Computed values

At the r2SCAN+rVV10 level, a rearranged form of hydroxylated hexagonal La2O3(0001), with OH, after replacing 2.5 OH per nm² by Br (1.20 nm² cell) (remark: a rebuilt layer, which a real surface needn't reach) shows a vacuum level offset between the modified and unmodified surfaces (modified minus unmodified), referenced to the bulk-like region of the slab of 1.45 eV.

At the CCSD(T)//ωB97X-D3(BJ) level, the formation of the In(NH2)⁺/Cl⁻ ion pair in electron collisions with free InCl(NH2) molecules (remark: not checked against measurements) shows a thermochemical threshold at 0 K of 6.58 eV.

According to PBE0-D3(BJ)//ωB97X-D3(BJ), the gas-phase dissociative ionization e⁻ + Te(SMe)2 → Te(SMe)⁺ + SMe + 2 e⁻ (remark: not checked against measurements; a ground state's spin is unsure) has a thermochemical threshold at 0 K of 10.28 eV.

At the PBEsol on r2SCAN+rVV10 geometries level, La in place of Hf paired with a vacancy of O at the head-to-tail 90° domain wall on (011) in polar orthorhombic (Pca21) Hf0.5Zr0.5O2 (a twin that exchanges b and c, by the operation (a,c,b), cations ordered in planes that alternate along a, charge +1, defect at (0, 0, 0) and (0.25, -0.25, -0.25) of the non-polar parent's cell, 3-fold O site, one defect per 75 Å² of wall, wall moving with oxygen staying in its cation tetrahedron) (remark: not checked against measurements) shows a domain-wall motion barrier without the defect, for the same wall area of 0.068 eV.

According to r2SCAN+rVV10, atomic Cl adsorbed on Si(111), with one OH on each top Si atom (θ = 0.87 nm⁻²) (remark: a self-trapped state could be lower; the gap nearly closes, so it's sensitive to the cell and method; an idealized termination; some Bader basins are ill defined) has a total Bader charge summed over the adsorbate atoms, net of nuclear charge of -0.72 e.

According to r2SCAN+rVV10, the reaction Zr* + 4 F* + 2 PMe3(g) → Zr vacancy + ZrF4(PMe3)2(g) at a top Zr atom (originally bonded to 6 F) on β-ZrF4(-111) surface (1.80 nm² supercell) (remark: not checked against measurements) has an overall reaction energy per atom removed of 1.08 eV.

According to ωB97M-V//ωB97X-D3(BJ), gaseous SnH2(NH3) (name: amminedihydridotin) (remark: not checked against measurements) has a vertical IE of 7.74 eV, an ionization energy (adiabatic) of 7.28 eV, an adiabatic electron affinity (optimised anion fragmented but still loosely held together) of 0.56 eV and a VDE (fragmented anion, loosely held together) of 1.36 eV.

According to r2SCAN ΔSCF on r2SCAN+rVV10 geometries, a surface Hf atom (bonded to 6 O, and to N of the adsorbate; 1.8 Å below the adsorbate-free surface's top heavy atom; one of 2 alike) beside the adsorbed product of the step O-Hf(NMe2)3* + H2O → O-Hf(NMe2)2(OH)* + HNMe2 (earlier: Hf(NMe2)4 binds at O-H and loses NMe2 as HNMe2) on hydroxylated m-HfO2(-111) with terminal and bridging OH coverages of 2.3 and 2.3 nm⁻² (θ = 0.76 nm⁻²) (remark: its lab check passed, but had no case like this; the product may have lower forms; less sure for a transition metal in a compound) has a Hf 4f7/2 BE shift from the substrate signal of 0.01 eV, a Hf 4f7/2 core-level shift excluding final-state screening, relative to the same line of the substrate of 0.02 eV and a ΔBE_final(Hf 4f7/2) vs. substrate peak of -0.01 eV.

According to harmonic transition-state theory on rev-vdW-DF2, the reaction CH2CHCH2* + O* → CH2CHCH* + OH* on Ru(0001) (remark: this method missed its lab check on barriers) has a 200 °C forward rate constant per site at unit coverages, log10(k/s⁻¹) of -1.2, a 300 °C forward rate constant per site at unit coverages, log10(k/s⁻¹) of 1.3, a 400 °C forward rate constant per site at unit coverages, log10(k/s⁻¹) of 3.1 and a log10(k_rev/s⁻¹) at 300 °C, per site at unit coverages of 4.6.

At the r2SCAN with semicore states level, an O atom (bonded to 3 In and 1 Zn at 1.94 to 2.22 Å) in amorphous oxide with a metal composition of In:Ga:Zn = 10:1:1 (defect-free, melt-quenched sample 2) (remark: such values missed their lab check; a learned potential made the glass) shows an oxygen-17 quadrupolar coupling C_Q of -2.18 MHz.

At the transition-state theory on PBE0-D3(BJ) level, the gas-phase reaction BiPh3 + HF → BiPh2F + C6H6 (remark: not checked against measurements; the barrier from the reactants' complex may be much higher) shows a log10 of the reaction frequency per molecule (s⁻¹) in 100 Pa of co-reactant at 200 °C of -4.6, a log10 of the reaction frequency per molecule (s⁻¹) in 100 Pa of co-reactant at 300 °C of -3.3 and a log10 of the reaction frequency per molecule (s⁻¹) in 100 Pa of co-reactant at 400 °C of -2.4.

At the optB88-vdW//rev-vdW-DF2 level, the reaction Ir(acac)(CO)2* → Ir(CH3C(O)CC(CH3)O)(CO)2* + H* on Ir(111) precovered with 5.0 O per nm² (1.61 nm² cell, acac: acetylacetonate) (remark: the same calculation in rev-vdW-DF2 missed its lab check on clean surfaces' barriers; the clean surface's cell may differ in width) shows a difference in gas-referenced transition-state energy between the covered and clean surfaces (covered − clean) of 0.78 eV.

According to r2SCAN meta-GGA, interstitial Au in β-Ga2O3 (C2/m) (remark: the guest may have taken a host atom's site; this charge state isn't settled) has a net atomic charge of Au from Bader analysis, defect charge state +4 of 1.38 e.

At the r2SCAN ΔSCF level, an In atom (with a share of the trapped electrons; neighbours O at 2.11, 2.24, 2.24 and 2.27 Å; nearest metal In at 2.87 Å; 3.12 Å from the defect) at interstitial H (charge -1; as a hydroxyl; nearest metals In at 2.6 Å, In at 2.7 Å, In at 3.0 Å, In at 3.1 Å and In at 3.2 Å) in amorphous In2O3 (a-In2O3) (remark: not checked against measurements; a learned potential made the glass; it may ionize in a larger cell; metals trap two of the electrons, and in HSE06 such forms are almost never as stable as charge +1; includes a lasting rearrangement of the glass; without the cell's charged background, about 0.2 eV higher per unit of positive charge) shows an In 3d core-level shift (CLS) from the mean In binding energy in the pristine film of -0.24 eV.

According to r2SCAN meta-GGA, polar orthorhombic (Pca21) Hf0.5Zr0.5O2 with Lu on 6.25% of the cation sites and compensating vacancies on 1.56% of the O sites ((001) thin film under -2% epitaxial strain, equal biaxial, one Hf15Zr15Lu2O63 SQS supercell, single-domain, Cartesian 1 along the longest lattice vector of the polar cell, 3 along +P with fluorite as the zero of polarization) (remark: not checked against measurements) has a piezoelectric stress constant e33 of -0.59 C/m2, a piezoelectric stress constant e31 of -0.67 C/m2, a piezoelectric stress constant e32 of -1.53 C/m2, a piezoelectric stress constant e15 of -0.01 C/m2 and a piezoelectric stress constant e24 of 0.79 C/m2.

At the DD-PBE0 on HSE06 geometries level, the V_Al-H_i complex in alpha-Al2O3 (charge 0, spin 1, about C1 symmetry, nucleus: Al with 6 O at 1.82 to 1.99 Å, 4.91 Å from the atom with the most spin) (remark: the ground state is unsure; the isotropic part lacks core polarization) shows an isotropic hyperfine parameter a for ²⁷Al of -11.4 MHz and a ²⁷Al anisotropic hyperfine constant b (A∥ = a + 2b) of 0.66 MHz.

According to r2SCAN+rVV10, Cu(100) with Si in a quarter of its top layer (remark: the added element's arrangement is assumed) has an electron work function of 4.64 eV.

According to transition-state theory on rev-vdW-DF2//r2SCAN+rVV10, the reaction Si2H6(g) → Si2H5* + H* (dissociative adsorption; Si2H5 goes to the Ge rest atom and H to the Ge adatom) at an adatom and the nearest rest atom (bare Ge and bare Ge) on clean Ge(111)-2×2 with adatoms (1.66 nm² cell) (remark: r2SCAN+rVV10 missed its lab check on barriers; a lower path may exist) has a lg(r/s⁻¹) per free surface site, gas → TS, 1 Torr, 300 °C of -2.9, a lg(r/s⁻¹) per free surface site, gas → TS, 1 Torr, 400 °C of -2.2, a lg(r/s⁻¹) per free surface site, gas → TS, 1 Torr, 500 °C of -1.6, a common logarithm of the rate constant in s⁻¹ for the adsorbed reactant to cross the barrier at 300 °C of 4.0, a common logarithm of the rate constant in s⁻¹ for the adsorbed reactant to cross the barrier at 400 °C of 5.0 and a common logarithm of the rate constant in s⁻¹ for the adsorbed reactant to cross the barrier at 500 °C of 5.7.

At the HSE06 hybrid DFT level, interstitial H near the a-HfO2/a-In2O3 interface (2.1 Å inside a-In2O3 from interface 2, coordinated by 1 O (q = +1) or 1 In (q = -1)) (remark: one site in one model; its depth differs with its charge) shows a net spin moment, q = -1 of 0.00 μB, a shortest bond length of the H atom, to In, charge state -1 of 1.729 Å and an intrinsic atomic orbital (IAO) partial charge of H in charge state -1 of -0.15 e.

At the r2SCAN meta-GGA level, AlN (wurtzite), B content 12.5% and La content 12.5% of cation sites (cell and ions relaxed to zero stress, one Al36B6La6N48 SQS cell, single ferroelectric domain) (remark: not checked against measurements) shows a piezoelectric stress constant e33 of 1.60 C/m2, a piezoelectric stress constant e31 of -0.18 C/m2, a piezoelectric stress constant e15 of -0.66 C/m2 and a piezoelectric stress constant e31,f of a clamped thin film of -0.78 C/m2.

According to r2SCAN+rVV10 on rescaled rev-vdW-DF2 geometries, Al in place of one Co atom 0.9 Å below the Co/Si-terminated CoSi(100) surface (Al relaxes off the site) (remark: the same calculation in rev-vdW-DF2 missed its lab check on pure metals; the slab may have a lower magnetic state; the clean slab may be magnetic) has an incorporation energy of Al in place of Co with respect to crystalline Al and ferromagnetic crystalline Co of 0.57 eV.

At the r2SCAN meta-GGA level, S substituting for Si at the coincidence interface of C54 TiSi2(001) with Si-terminated 3C-SiC(111) (substituting on the most compressed Si site, one solute atom per 0.59 nm², matched at 3:7 surface cells, rotated by 10.7°, SiC strained by 1.6% and 1%, with a the shortest axis and c the longest) (remark: not checked against measurements; an idealized interface, with no sites tried inside the SiC) shows an E_seg vs. substitutional solute in bulk TiSi2 (E_seg < 0: segregation favored) of -0.01 eV.

At the r2SCAN+rVV10 level, polar orthorhombic (Pca21) Hf0.5Zr0.5O2 with Ba on 6.25% of the cation sites and compensating vacancies on 3.12% of the O sites ((111) film at +2% biaxial strain, one quasi-random Hf15Zr15Ba2O62 cell, single domain, axis 1 the long one and 3 along the polarization as counted from fluorite) (remark: not checked against measurements; the polar phase is strongly distorted; functionals disagree widely) shows a piezoelectric stress constant e33 of -1.47 C/m2.

According to transition-state theory on r2SCAN-D4//PBE0-D3(BJ), the gas-phase reaction GeH3F → GeH2 + HF (remark: not checked against measurements) has a log10 of the first-order rate coefficient at the high-pressure limit, in s⁻¹, at 200 °C of -12.6, a log10 of the first-order rate coefficient at the high-pressure limit, in s⁻¹, at 300 °C of -7.9 and a log10 of the first-order rate coefficient at the high-pressure limit, in s⁻¹, at 400 °C of -4.6.

At the PBEsol with a finer k-mesh on r2SCAN+rVV10 geometries level, a capacitor at V = 0 (film: wurtzite Al0.67Sc0.33N (0001), both electrodes: TiN (111) with Ti termination) (8 cation planes thick, ordered alloy with zigzag chains of the rarer cation, rock-salt TiN strained to fit the film, abrupt single-domain model, with 2/3 N added for each outermost cation at its top interface) (remark: not checked against measurements; the electrode is strained by up to 5.6%; an electrode reconstructed) shows an energy per unit area for upward polarization relative to downward of -1.88 J m⁻².

At the r2SCAN + Landauer transport level, F at the Σ3 (110) twist grain boundary in bcc Mo (interstitial, 1.19 solute atoms per nm²) (remark: this method missed its lab check on pure metals' clean boundaries; may not be converged) shows an excess specific resistance relative to the clean boundary of 0.132 fΩ m², a RA product of 0.892 fΩ m², a mean reflection coefficient for electrons of 50.8 % and a Landauer conductance per unit area of 0.5693 ×10¹⁵ S/m².

At the HSE06 hybrid DFT level, the point defect V_As in zinc-blende GaAs (most favourable atomic arrangement for each defect charge) shows a Fermi level above EV at which the stable charge state changes between +3 and +1, for a hydrostatic volume change of -1.5% of 0.006 eV, a Fermi level above EV at which the stable charge state changes between +3 and +1, for a hydrostatic volume change of +1.5% of 0.227 eV, an ε(+3/+1) − E_VBM at +2% (001) biaxial strain, lowest-energy orientation of 0.124 eV and a (+3/+1) charge transition level above the VBM at +1% strain under uniaxial stress along [110], most favorable defect orientation of 0.112 eV.

According to r2SCAN meta-GGA, polar orthorhombic (Pca21) ZrO2 with Gd on 6.25% of the cation sites and compensating vacancies on 1.56% of the O sites (biaxially strained (+3%) (001) film, single Zr30Gd2O63 SQS, coherent polarization reversal, O-crossing path through Pbcm (cation planes traversed)) (remark: not checked against measurements) has a barrier height for polarization switching of 176.2 meV per formula unit, an energy difference between the reversed and initial states at fixed dopant positions of 12.8 meV per formula unit and a spontaneous polarisation along c, taken as half the switched charge of 75.0 μC cm⁻².

According to r2SCAN-D4//ωB97X-D3(BJ), the gas-phase dissociative electron attachment e⁻ + Si(OEt)2 → Si(OEt)⁻ + OEt (remark: not checked against measurements; a structure keeps a stray imaginary mode) has a thermochemical threshold at 0 K of 3.87 eV.

According to CCSD(T)//ωB97X-D3(BJ), the gas-phase dissociative ionization e⁻ + pyrazine → C4H3N2 (SMILES [c]1cnccn1) + H⁺ + 2 e⁻ has a thermochemical threshold at 0 K of 18.19 eV.

According to PBEsol on HSE06 geometries, the point defect Cu_Zr in monoclinic ZrO2 (#14) (charge 0, spin 1/2, about C1 symmetry, nucleus: Zr with 7 O at 2.04 to 2.27 Å, 4.74 Å from the atom with the most spin) (remark: not checked against measurements) has a CQ(⁹¹Zr) of -38.4 MHz.

According to rev-vdW-DF2//r2SCAN+rVV10, the removal of one surface atom as H2O(g) on pristine rutile SnO2(110) after adsorption of 1.6 HCl/nm² (1.29 nm² supercell) (remark: not checked against measurements; an upper bound; sensitive to the slab's thickness) has a minimum removal energy over the sites sampled, any ligands coming from the surface of 4.43 eV.